DFT results

When neutral Ag on the Al site (next to 7 Ag and 1 Al) in Ca$_{2}$Ag$_{7}$Al$_{3}$ (space group P2/m, #10) (24 atoms/cell) is calculated with DFT (r2SCAN), the mean density of states in a window of roughly ±0.4 eV centred on E$_{F}$ is 0.382 states/eV per atom. When the (11-20) surface of AuCuGa2O4 (space group P-6m2) (7.5 Å film) is calculated with DFT-PBEsol, the ionization energy is 4.6 eV. When Sc$_{3}$Au$_{2}$Al$_{3}$Zn (space group Cm, #8) is calculated with DFT (r2SCAN), the mean Zn–neighbor distance (3 nearest neighbors) is 2.584 angstrom and the mean Al–neighbor distance (3 nearest neighbors) is 2.599 angstrom. When the (11-20) surface of UPt (space group R-3m) (7.1 Å film) is calculated with hybrid DFT (HSE06), the mean density of states in a window of roughly ±0.2 eV centred on E$_{F}$ is 0.637 states/eV per atom, the degree of spin polarisation around E$_{F}$ is -2.04 % and the largest local spin magnetic moment μ$_{spin}$ is 2.230 μB. When the YIrBi(10$\bar{1}$0) surface (space group P$\bar{6}$2m, #189) (6.6 Å thick film) is calculated with MS0 (remark: doubtful: it includes the strain energy of another functional's geometry), the surface energy is 1.2 J/m^2. We ran DFT (r2SCAN) on Mo substituting for Nb in NbPdCu4 (space group F-43m) (1 in 4) and found that its energy of substitution is 1.5 eV. We ran vdW-DF-cx on ordered LuSe$_{0.5}$S$_{0.5}$ (space group P4/mmm, #123) and found that its mean density of states in a window of roughly ±0.4 eV centred on E$_{F}$ is 0.404 states/eV per atom and its energy of mixing ΔE$_{mix}$ (reference states: LuS and LuSe, both in space group Fm$\bar{3}$m) is 32.67 meV atom⁻¹. We ran r2SCAN+rVV10 on a neutral vanadium vacancy in CaCo$_{3}$V$_{4}$O$_{12}$ (space group Im$\bar{3}$, #204) (40 atoms/cell) and found that its mean density of states in a window of roughly ±0.4 eV centred on E$_{F}$ is 0.248 states/eV per atom, its degree of spin polarisation around E$_{F}$ is 64.22 %, its total spin magnetic moment of the cell is 20.99 μB and its largest local spin magnetic moment μ$_{spin}$ is 2.492 μB. We ran DFT-PBEsol on the TaNbMoMn(110) surface (space group P4mm, #99) (8.8 Å thick film) and found that its mean density of states in a window of roughly ±0.2 eV centred on E$_{F}$ is 0.939 states/eV per atom. When a substitutional Ni impurity at the Al site in gamma TiAl (1-in-16 replacement) is calculated with DFT (r2SCAN), the lattice constant a is 2.798 angstrom, the unit cell dimension c is 4.051 angstrom, the ⟨d$_{NN}$⟩ (dopant site, 12-fold coordination) is 2.781 angstrom and the relative change in mean atomic volume is -1.236 %. We ran hybrid DFT (HSE06) on a neutral N interstitial in GaAlBN3 (space group Cmc21) (24-atom cell, from the pure elements) and found that its energy of formation is 2.7 eV. When a substitutional Ta impurity at the Pt site in 1T-PtS$_{2}$ (1-in-9 replacement) is calculated with r2SCAN+rVV10, the lattice constant a is 3.533 angstrom, the unit cell dimension c is 5.357 angstrom, the ⟨d$_{NN}$⟩ (dopant site, 6-fold coordination) is 2.485 angstrom and the relative change in mean atomic volume is 3.048 %.